Calculated properties

Within r²SCAN, a neutral Zn vacancy (6-fold site) in MgZn3Sn2O8 (C2/m) (28-atom cell) is found to have a net spin magnetisation per cell of 2 μ_B and a maximum local spin moment of 0.239 μ_B.
An indium-for-copper substitution in Cu1 O7 Si2 Sr2 (P4̄2₁m) (1-in-4 replacement) was studied in AM05, where its net spin magnetisation per cell equals 2 μ_B and its maximum local spin moment equals 0.490 μ_B.
Within MS1, an antimony-for-cadmium substitution in Cd1 Sn1 Te4 Zn2 (I4̄) (1-in-4 replacement) (remark: doubtful) is found to have a net spin magnetisation per cell of 0.500 μ_B and a maximum local spin moment of 0.103 μ_B.
Within r²SCAN, a tin-for-phosphorus substitution in Ba1 Fe2 O8 P2 (R3̄) (12.5% Sn-doped) is found to have a net spin magnetisation per cell of 33 μ_B and a maximum local spin moment of 3.649 μ_B.
Within r²SCAN, a neutral iridium-on-nickel antisite defect (next to 1 Ir and 11 Ni) in Ir1 Ni8 (I4/mmm) (calculated in a cell of 27 atoms) (remark: doubtful) is found to have a net spin magnetisation per cell of 20.98 μ_B.
A nitrogen-for-oxygen substitution (3-fold site) in Bi1 Lu1 O4 (C2/c) (1-in-16 replacement) was studied in BEEF-vdW, where its net spin magnetisation per cell equals 1 μ_B and its maximum local spin moment equals 0.581 μ_B.
Within GGA-PBEsol, a neutral Ge vacancy (site 1 of 3) in SiGe (P63mc) (36-atom cell) (remark: doubtful: the moment doesn't fit the electron count, so bands are partly filled on this k-mesh) is found to have a net spin magnetisation per cell of 0.667 μ_B and a maximum local spin moment of 0.100 μ_B.
An iridium-for-titanium substitution in ilmenite-type NiTiO₃ (1-in-8 replacement) was studied in GGA-PBEsol (remark: not the ground state), where its net spin magnetisation per cell equals 15 μ_B and its maximum local spin moment equals 1.503 μ_B.